HSE06 predicts that CsCuHfSe2S [Cmcm, no. 63] has a computed lowest direct bandgap of 1.43 eV and a theoretical density of 6.07 g/cm3.
r2SCAN+rVV10 predicts that Cs2HgSe2 [Pbam] has a B_0 of 16 GPa.